DFT results

| crystal | symmetry | case | functional | result | expt. |
|---|---|---|---|---|---|
| BeSiAsP (011) | I2$_1$2$_1$2$_1$, no. 24 | - | r2SCAN | surface energy 1.15 J/m² | - |
| Y$_2$CTe | P6$_3$/mmc, no. 194 | - | r2SCAN | net magnetic moment 0.00 μB per atom | - |
| lithium calcium hydride LiCaH | P4/nmm, no. 129 | - | r2SCAN | mean energy to give off all its H2 2.02 eV per molecule; mass that it can give off as H2 2.10 % | - |
| intermetallic Zr$_5$Sn$_4$ | P6$_3$/mcm, no. 193 | - | r2SCAN | volume 22.4 Å³ per atom | - |
| NaKS$_2$O$_7$ | P$\bar{1}$, no. 2 | - | diffusion Monte Carlo on cohesion (with LDA's fixed nodes) | cohesive energy by diffusion Monte Carlo 4.25 eV per atom | - |
| Ti2MnRh | Fm-3m | (331) surface, no spin | r2SCAN | work function 4.11 eV | - |
| hafnium vanadium germanide HfVGe | I4/mmm, no. 139 | - | PBEsol+DMFT at 600 K with a fixed double counting, paramagnetic | paramagnet's gap by DMFT 0.0 eV; mass enhancement by DMFT 1.23; electronic heat capacity coefficient γ by DMFT, per formula unit 4.9 mJ/(mol K²); instantaneous local moment by DMFT 1.869 μB; lasting local moment by DMFT 0.23 μB | - |
| Mn₂O₅Y | Pbam, No. 55 | - | r2SCAN+U | largest atomic moment 3.27 μB; magnetisation 0.00 T; lead of parallel spins over the best other order -7 meV per magnetic atom | Mn2O5Y (phase not stated): ordered moment 3.25 μB (for Mn, 4.2 K, Mn3+ site, helical order, neutron diffraction) |
| intermetallic TlIn$_3$Bi$_4$ | P$\bar{4}$3m, no. 215 | spin-restricted | r2SCAN+rVV10 | computed band gap 0.00 eV | - |
| Rh4Zn3As | P4/mmm | - | PBEsol | net magnetic moment 0.00 μB per atom | - |
| Ca3NBr3 | P21/m | - | HSE06 | computed least direct gap 3.74 eV | - |
| cesium hafnium oxide Cs$_2$HfO$_3$ | Cmcm, no. 63 | - | HSE06 | computed band gap 5.38 eV | - |
| CdHgSeS | Cc, no. 9 | - | r2SCAN+rVV10 | shear modulus 14 GPa; Young's modulus 39 GPa | - |
| calcium nickel boride Ca$_3$Ni$_7$B$_2$ | P6$_3$/mmc, no. 194 | - | PBEsol+DMFT at 600 K with a fixed double counting, paramagnetic | paramagnet's gap by DMFT 0.0 eV; mass enhancement by DMFT 1.20; electronic heat capacity coefficient γ by DMFT, per formula unit 7.7 mJ/(mol K²); largest instantaneous local moment along one axis by DMFT 0.98 μB; paramagnet's largest lasting local moment along one axis by DMFT 0.08 μB | - |
| Ca$_2$H$_3$Br (10$\bar{1}$0) | P$\bar{3}$m1, no. 164 | - | r2SCAN | surface energy 0.50 J/m² | - |
| BaCaZr8(PO4)12 | P-1 | - | r2SCAN+rVV10 | shear modulus 44 GPa; Young's modulus 103 GPa | - |